According to DD-RSH-CAM, iron replacing dysprosium in cubic Dy2O3 (at the 8a Wyckoff position with 6 O nearest neighbours, average distance 2.28 Å) (remark: less sure for a partly filled d or f shell; the host's gap may be too wide; this method missed its lab check) has a donor level (+/0) above E_v of 1.55 eV, a donor level (+/0) below E_c of 5.18 eV, an acceptor level (0/-) above E_v of 4.80 eV and an acceptor level (0/-) below E_c of 1.93 eV.

At the r2SCAN level, an O atom (bonded to 1 Ga and 2 Zn; 3.34 Å from the defect) at an O vacancy (charge 0; the missing O was bonded to 1 Ga and 3 Zn; nearest metals Zn at 1.4 Å, Ga at 1.7 Å, Zn at 2.5 Å, Zn at 2.7 Å and Zn at 2.8 Å) in a-Ga-Zn-O (cation ratio Ga:Zn = 1:2) (remark: such values missed their lab check; a learned potential made the glass) shows a C_Q(¹⁷O) of 4.89 MHz and an asymmetry parameter of the nuclear quadrupole interaction of 0.14.

At the r2SCAN level, a Zn atom (bonded to 4 O; 2.70 Å from the defect) at interstitial H (charge -1; as a hydroxyl; nearest metals Zn at 2.6 Å, Zn at 2.7 Å, Zn at 2.9 Å, Ga at 3.0 Å and In at 3.2 Å) in amorphous In-Ga-Zn oxide (In:Ga:Zn = 1:3:6) (remark: such values missed their lab check; a learned potential made the glass; it may ionize in a larger cell; metals trap two of the electrons, and in HSE06 such forms are almost never as stable as charge +1) shows an electric quadrupole interaction constant C_Q(⁶⁷Zn) of -11.1 MHz and an asymmetry parameter of the nuclear quadrupole interaction of 0.38.

According to r2SCAN, phosphorus replacing oxygen in beta-Ga2O3 (at the O site with 3 Ga neighbors (average distance 1.91 Å), spin moment 1 μB in the +2 charge state and 0 μB in the +1 charge state, with the +1 charge state in a metastable structure) (remark: one charge is never the lowest (negative U); the host also self-traps holes; such barriers missed their lab check, and real ones can be far lower) has a classical thermal barrier for hole capture from the 1D configuration-coordinate model, starting charge state +1 of 0.03 eV and an E_b (Marcus), hole capture, q = +1 of 0.02 eV.

At the HSE06 on r2SCAN geometries level, a Zn atom (bonded to 3 O and 1 H; to 4 O without the defect; 1.82 Å from the defect) at an O vacancy holding one H (charge -1; as H on metal; the missing O was bonded to 1 In and 3 Zn; nearest metals Zn at 1.8 Å, Zn at 2.0 Å, Zn at 2.2 Å, In at 2.7 Å and Zn at 3.0 Å) in amorphous In-Zn oxide (In:Zn = 1:5) (remark: such values missed their lab check; a learned potential made the glass; it may ionize in a larger cell; metals trap two of the electrons, and in HSE06 such forms are almost never as stable as charge +1; includes a lasting rearrangement of the glass) shows an electric quadrupole interaction constant C_Q(⁶⁷Zn) of 24.7 MHz.

According to r2SCAN+rVV10, the band of the Zr-O stretch of O bonded to Hf and Zr (mixed with the antisymmetric Zr-O stretch of O bonded to Hf and three Zr; one mode per cell) at the reacting site before the step O-HfCl3* + H2O → O-HfCl2(OH)* + HCl (earlier: HfCl4 binds at O-H and loses Cl as HCl) on hydroxylated m-ZrO2(-111) (4.5 μ-OH per nm²) (supercell cross-section 1.3 nm²) (remark: less sure, as it couples to atoms that were held) has a relative contribution of the named vibration to the band of 58 %.

According to PBEsol, P on Al sites at the coincidence-matched interface of Si-terminated 3C-SiC(111) with Al3Sc(111) (1 solute per 1.16 nm², 4:13 surface unit cell match, twist angle 13.9°, SiC strain 4.1% and 4.1%) (remark: the same calculation in r2SCAN missed its lab check; an idealized interface, with no sites tried inside the SiC; the conductor would break within itself first; includes a transfer of charge that parted faces wouldn't have) has a Rice-Wang strengthening energy per solute atom (positive = strengthening, negative = embrittling), solute remaining on the SiC surface of -0.13 eV.

At the rev-vdW-DF2 level, an ordered monolayer of the amine C10H6F17N (R-NH2 → RNH2*, R = 1H,1H,2H,2H-perfluorodecyl) on bare La2O3(0001) in its hexagonal polymorph (remark: not checked against measurements; a small difference, which magnifies errors) shows a reaction energy per additional molecule as coverage goes from 2.49 to 2.99 nm⁻² (negative if favourable) of -1.8 eV and a reaction energy per additional molecule as coverage goes from 2.99 to 3.74 nm⁻² (negative if favourable) of -1.0 eV.

At the LDA level, Mg- and Mo-codoped o-ZrO2 (Pca2₁), Mg at 6.25% and Mo at 6.25% of the cation sublattice (unstressed, disorder represented by a single Zr28Mg2Mo2O64 quasirandom cell) (remark: not checked against measurements) shows an a lattice parameter of 5.200 Å, a lattice constant b of 4.991 Å and a c lattice parameter of 5.017 Å.

According to HSE06, N on Ge's site next to interstitial O in diamond-cubic Ge in Fd-3m (at the measured lattice, charge 0, spin 1/2, about C1 symmetry, nucleus: Ge with 3 Ge at 2.45 Å, with the most spin) has a Voronoi atomic spin population ρ of 0.473 electrons, a PAW-sphere s spin population of the atom of 0.055 electrons, a p-orbital spin population in the atom's PAW sphere of 0.217 electrons and an atomic d spin population ρ_d (PAW sphere) of -0.002 electrons.

At the HSE06 level, sodium replacing barium in rhombohedral BaTiO3 in R3m (remark: not checked against measurements) shows a highest stable defect charge state of 3 e and a lower end of the stable charge-state range of -1 e.

According to r2SCAN, germanium replacing silicon neighboring silicon on the nitrogen site in β-Si3N4 (charge +2, Cs symmetry, local vibrational mode: the 2nd highest of 3, mostly of atoms other than the defect's Si, in a phonon gap) has a mode kinetic energy fraction on N at 1.72 Å from the defect Si atom (higher value of 2 such neighbors) of 0.42 and a proportion of the vibrational mode's kinetic energy carried by an N neighbour 1.72 Å away from the Si of the defect (lesser share of 2 such neighbours) of 0.26.